| Crystal | Space group | System | Theory | Remark | Result |
|---|---|---|---|---|---|
| Ru(0001), with a quarter layer of O in hcp hollows (2×2) | - | band of the C-H stretch of CH3 bonded to N (the highest in wavenumber of 4 such; one mode per cell) at the reacting site after the step Hf(NMe2)4 → Hf(NMe2)3* + NMe2*, 1.0 nm² cell | rev-vdW-DF2 | not checked against measurements; the product may have lower forms | integrated IR absorption intensity per cell, polarised along the surface normal 0.0 km/mol |
| α-AlF3(01-12) at its sixfold site | - | reaction Al* + CO(g) → Al(CO)* at a top Al atom (originally bonded to 6 F), 1.92 nm² cell | rev-vdW-DF2//r2SCAN+rVV10 | not checked against measurements; a state may be metastable | energy of reaction for ligand uptake -0.32 eV |
| Sr:Hf0.5Zr0.5O2 in the antipolar Pbca phase, 3.12 cation% Sr, with compensating V_O on 1.56% of O sites | - | Zr16Hf15SrO63 SQS supercell, one configuration, matched to the polar phase's (111) plane at +1% biaxial strain, own lowest-energy orientation | r2SCAN meta-GGA | not checked against measurements | theoretical energy band gap (counting any defect levels) 4.36 eV |
| orthorhombic C1 N4 Si2 | Aea2 | palladium in an interstitial position | DD-RSH-CAM | a lower state may be missing; this method missed its lab check | maximum stable charge state 2 e |
| surface reaction AlH(CH3)2_ad → Al(CH3)2_ad + H_ad on Al-terminated Al3Ti(110) in the presence of 10.0 coadsorbed Cl per nm² | - | surface cell area 1.4 nm² | optB88-vdW//rev-vdW-DF2 | the same calculation in rev-vdW-DF2 missed its lab check on clean surfaces' barriers; the layer has a lower arrangement that the search missed; the barrier may be far too high, as the path may not begin at the reactant's lowest pose; the saddle has no imaginary mode on a rigid slab; the surface itself rearranges; may include a further rebuilding of the surface; any barrier to entering the layer is left out | transition-state energy relative to the gas-phase reactant -1.20 eV |
| magnesium oxide MgO | - | mercury on the magnesium site, charge +1, spin 1/2, about D4h symmetry, nucleus: Mg with 6 O at 2.05 to 2.10 Å, 4.26 Å from the atom with the most spin, mean of 4 alike | PBEsol on HSE06 geometries | - | CQ(²⁵Mg) 0.67 MHz; net unpaired spin inside the atomic Voronoi polyhedron 0.007 electrons |
| wurtzite GaN | P63mc | Li on Ga's site next to interstitial F, net spin 0 μB at charge -1 and 1 μB at charge -2 | HSE06 hybrid DFT | a lower electronic state was found; one vibration describes it poorly; such values missed their lab check | S (q = -1, from the q = -2 geometry) 74; 1D effective phonon energy ħΩ, charge -1, -1/-2 CCD 27 meV; 1D effective phonon energy ħΩ, charge -2, -1/-2 CCD 36 meV |
| hydrolysis of the In–N bond in the InN cluster model In(NH2)2(NH3)-NHIn(NH2)2(NH3) by H2O in aqueous solution | - | extra explicit H2O: 3, medium: pure water, reaction: hydrolysis | PBE0-D3(BJ)/SMD//B3LYP-D4 | this method missed its lab check; the change with temperature is unreliable; the metal has fewer neighbors than in many solids, so may react far more easily than its film; the metal may hold too few waters; ωB97M-V's barriers on metals are below measured ones; forms with a further bridge, which can be much lower, were left out | log10 of the Eyring rate constant per bond (s⁻¹) in pure water at 80 °C 6.8; log10 of the Eyring rate constant per bond (s⁻¹) in pure water at 160 °C 7.9 |